First-principles data

When SiCl4 adsorbed on fluorinated bixbyite In2O3(111), with 3.4 bridging F per nm² (coverage 0.56 per nm², intact) is calculated with r2SCAN+rVV10 (remark: at best metastable, as a reacted form is lower in r2SCAN+rVV10; a bond of the surface opens), the deformation energy of the surface is 1.73 eV, the deformation energy of the adsorbate is 2.60 eV, the interaction energy of the deformed adsorbate and surface is -5.41 eV, the nonlocal dispersion term of the adsorption energy is -0.51 eV, the zero-point energy change on adsorption is 0.02 eV and the highest harmonic wavenumber of the adsorbate is 767 cm-1.
When TiCl4/O-terminated TiN(111), the O filling every site of the would-be next N layer (1.08 intact molecules per nm²) is calculated with r2SCAN+rVV10 (remark: an idealized termination), the deformation energy of the surface is 0.00 eV, the deformation energy of the adsorbate is 0.00 eV, the interaction energy of the deformed adsorbate and surface is -0.45 eV, the nonlocal dispersion term of the adsorption energy is -0.36 eV, the zero-point energy change on adsorption is 0.01 eV and the highest harmonic wavenumber of the adsorbate is 504 cm-1.
We ran r2SCAN+rVV10 on HBr adsorbed on an amorphous SiO2 surface with 2.1 –OTMS and 2.1 OH per nm² (0.69 intact molecules per nm²) (remark: one small patch, and a learned potential made the glass; the surface is metastable, as it has a lower form) and found that its deformation energy of the surface is 0.05 eV, its deformation energy of the adsorbate is 0.01 eV, its interaction energy of the deformed adsorbate and surface is -0.45 eV, its nonlocal dispersion term of the adsorption energy is -0.16 eV, its zero-point energy change on adsorption is 0.04 eV and its highest harmonic wavenumber of the adsorbate is 2265 cm-1.
We ran r2SCAN+rVV10 on SiBr4 adsorbed on fluorinated monoclinic HfO2(-111), with 18.3 F per nm² (coverage 0.76 per nm², intact) (remark: the surface is metastable, as it has a lower form) and found that its deformation energy of the surface is 0.02 eV, its deformation energy of the adsorbate is 0.01 eV, its interaction energy of the deformed adsorbate and surface is -0.55 eV, its nonlocal dispersion term of the adsorption energy is -0.39 eV, its zero-point energy change on adsorption is 0.01 eV and its highest harmonic wavenumber of the adsorbate is 495 cm-1.
We ran r2SCAN+rVV10 on AlCl3 on clean α-Al2O3(1-102) (0.82 intact molecules per nm²) and found that its deformation energy of the surface is 1.39 eV, its deformation energy of the adsorbate is 1.89 eV, its interaction energy of the deformed adsorbate and surface is -6.92 eV, its nonlocal dispersion term of the adsorption energy is -0.48 eV, its zero-point energy change on adsorption is 0.05 eV and its highest harmonic wavenumber of the adsorbate is 576 cm-1.
We ran r2SCAN+rVV10 on SiH4 adsorbed on β-Si3N4(0001) with 6.0 NH2 and 6.0 NH per nm² (coverage 0.67 per nm², intact) and found that its deformation energy of the surface is 0.01 eV, its deformation energy of the adsorbate is 0.01 eV, its interaction energy of the deformed adsorbate and surface is -0.25 eV, its nonlocal dispersion term of the adsorption energy is -0.15 eV, its zero-point energy change on adsorption is 0.05 eV and its highest harmonic wavenumber of the adsorbate is 2277 cm-1.
We ran r2SCAN+rVV10 on trimethylgallium adsorbed on an adsorbate-free Co(0001) surface (1.19 intact molecules per nm²) (remark: at best metastable, as a reacted form is lower in r2SCAN+rVV10) and found that its deformation energy of the surface is 0.14 eV, its deformation energy of the adsorbate is 0.76 eV, its interaction energy of the deformed adsorbate and surface is -2.12 eV and its nonlocal dispersion term of the adsorption energy is -0.55 eV.
When ZrCp(NMe2)3 adsorbed on Ru(0001), with a quarter layer of O in hcp hollows (2×2) (0.99 intact molecules per nm²) is calculated with r2SCAN+rVV10, the deformation energy of the surface is 0.48 eV, the deformation energy of the adsorbate is 1.77 eV, the interaction energy of the deformed adsorbate and surface is -4.61 eV and the nonlocal dispersion term of the adsorption energy is -1.39 eV.
We ran r2SCAN+rVV10 on Si2Cl6 adsorbed on H-terminated 4H-SiC(0001), with one H on each top Si atom (1.02 intact molecules per nm²) and found that its deformation energy of the surface is 0.00 eV, its deformation energy of the adsorbate is 0.07 eV, its interaction energy of the deformed adsorbate and surface is -0.40 eV and its nonlocal dispersion term of the adsorption energy is -0.36 eV.
We ran r2SCAN+rVV10 on phenol adsorbed on bare cubic TaN(100), distorted (0.65 intact molecules per nm²) (remark: the thin slab distorts; the surface is metastable, as it has a lower form) and found that its deformation energy of the surface is 0.86 eV, its deformation energy of the adsorbate is 2.32 eV, its interaction energy of the deformed adsorbate and surface is -5.37 eV and its nonlocal dispersion term of the adsorption energy is -0.71 eV.
We ran r2SCAN+rVV10 on EtOH adsorbed on bare anatase TiO2(101) (0.86 intact molecules per nm²) and found that its deformation energy of the surface is 0.22 eV, its deformation energy of the adsorbate is 0.03 eV, its interaction energy of the deformed adsorbate and surface is -1.48 eV and its nonlocal dispersion term of the adsorption energy is -0.25 eV.
When aniline adsorbed on Si(111), with one Cl on each top Si atom (0.87 intact molecules per nm²) is calculated with r2SCAN+rVV10, the deformation energy of the surface is 0.00 eV, the deformation energy of the adsorbate is 0.00 eV, the interaction energy of the deformed adsorbate and surface is -0.40 eV and the nonlocal dispersion term of the adsorption energy is -0.27 eV.
When aniline adsorbed on bare Ge(100), with buckled dimers (p(2×2)) (0.78 intact molecules per nm²) is calculated with r2SCAN+rVV10, the deformation energy of the surface is 0.28 eV, the deformation energy of the adsorbate is 0.06 eV, the interaction energy of the deformed adsorbate and surface is -1.67 eV and the nonlocal dispersion term of the adsorption energy is -0.44 eV.
We ran r2SCAN+rVV10 on trimethylgallium adsorbed on an adsorbate-free Ti(0001) surface (0.84 intact molecules per nm²) (remark: the slab's magnetism is unchecked; the slab's magnetism is probably much exaggerated; at best metastable, as a reacted form is lower in r2SCAN+rVV10) and found that its deformation energy of the surface is 0.63 eV, its deformation energy of the adsorbate is 1.83 eV, its interaction energy of the deformed adsorbate and surface is -4.41 eV and its nonlocal dispersion term of the adsorption energy is -0.43 eV.
When MgCp2 adsorbed on bare Cu(111) (1.14 intact molecules per nm²) is calculated with r2SCAN+rVV10 (remark: partly dissociated, with a bond stretched by over 18%; at best metastable, as a reacted form is lower in r2SCAN+rVV10), the deformation energy of the surface is 0.16 eV, the deformation energy of the adsorbate is 2.84 eV, the interaction energy of the deformed adsorbate and surface is -3.94 eV and the nonlocal dispersion term of the adsorption energy is -0.84 eV.
When GaEt3 adsorbed on Si0.5Ge0.5(100), with OH on each dimer's Si and H on its Ge, on alternate sides of the row (0.82 intact molecules per nm²) is calculated with r2SCAN+rVV10 (remark: one random arrangement of the alloy), the deformation energy of the surface is 0.08 eV, the deformation energy of the adsorbate is 0.17 eV, the interaction energy of the deformed adsorbate and surface is -1.34 eV and the nonlocal dispersion term of the adsorption energy is -0.44 eV.